DFT results

With vdW-DF2, we obtain for a Sb-on-Se substitution (SbSe) (next to 1 Nb and 2 W) in NbWSe4 (#51) (site fraction 1/16) an average DOS within approximately ±0.4 eV of the Fermi level of 0.514 states/eV per atom.

Calculations on neutral interstitial F (F_i) in Li2AgCl3 (#71) (30 atoms per supercell) with DFT-PBEsol yield a largest displacement magnitude among host-lattice atoms of 0.714 Å.

With DFT-PBE, we obtain for a (010) thin film of AgAl3 (approximately 12 Å thick, {110} in cubic notation, with cobalt replacing the outermost silver) (remark: doubtful) an average DOS within approximately ±0.2 eV of the Fermi level of 0.509 states/eV per atom.

With PET-OMat-S (machine-learned potential), we obtain for a neutral Te monovacancy (VTe) in Sn3STe2 (#164) (24-atom supercell, referenced to the pure elements) an E_f of 1.64 eV.